Q: What does DFT (r2SCAN) give for Cs2SI4Br2 in I4/mmm?
A: The electron effective mass m* is 0.30 m_e.

Task: estimate the HSE06+D3(BJ) result for VB2F8 in C2/m.
Answer: V/N 13 Å3/atom

Task: estimate the r²SCAN+D4 result for ordered ZnS0.5Se0.5 in I-42d.
Answer: V/N 21 Å3/atom

Q: What does PET-MAD-S 1.6 (machine-learned potential) give for As4S8Si in F-43m?
A: The V/N is 22 Å3/atom.

Q: What does hybrid DFT (HSE06) give for MgN4Sc2Sn in I-42m?
A: The ΘD (elastic) is 489.1 K.

Q: What does vdW-DF-C09 give for Hf2ZrAlC4 in Pmmm?
A: The V/N is 12 Å3/atom.

Task: estimate the rVV10 result for Hf2SSe5W in P3m1.
Answer: V/N 24 Å3/atom

Task: estimate the DFT (PBEsol) result for BiNa2O6Ta in R3.
Answer: elastic constant C13 92.15 GPa, elastic constant C33 186.8 GPa, elastic constant C44 64.73 GPa, Hill-averaged Poisson ratio 0.278, speed of sound (longitudinal, polycrystalline) 5.558 km/s and transverse elastic wave velocity in the polycrystal 3.080 km/s

Q: What does DFT (PBEsol) give for ReV in Pm-3m?
A: The density of electronic states g(E) within roughly 0.2 eV on either side of the Fermi level is 0.490 states/eV per atom, the ⟨vF⟩ is 5.359 10⁵ m/s, the directionally averaged bare plasma frequency is 5.965 eV and the ρ0λ averaged over transport directions is 8.924 10⁻¹⁶ Ω m².

Q: What does DFT (PBEsol) give for Fr2Li3I2Br3 in C2/m?
A: The calculated VBM–CBM gap is 3.9 eV.

Q: What does HSE06+D3(BJ) give for Br4O4Sc3V in Fmm2?
A: The lowest ω_opt(Γ) (< 0 if imaginary) is 51.50 1/cm.

Q: What does LDA (VWN) give for Ba4Po3Te in Pm-3m (remark: doubtful: it includes the strain energy of another functional's geometry)?
A: The mixing enthalpy with respect to Fm-3m BaPo and Fm-3m BaTe is 3.009 meV/atom.

Task: estimate the DFT (r2SCAN) result for Ag2In in Cmcm (-0.75% biaxial strain in the (001) plane) (remark: doubtful: the k-mesh, or the interpolation on it, may be too coarse).
Answer: lattice strain perpendicular to the (001) planes 0.763 %

Q: What does SCAN+rVV10 give for Hf2S3 in R-3m?
A: The V/N is 20 Å3/atom.

Q: What does hybrid DFT (HSE06) give for LuN2O3Sc3 in Cm?
A: The calculated VBM–CBM gap is 3.0 eV.

Q: What does r²SCAN+D4 give for Zn3CdO2S2 in C2 (+3% biaxial strain in the (001) plane, other dimensions held)?
A: The calculated VBM–CBM gap is 1.2 eV.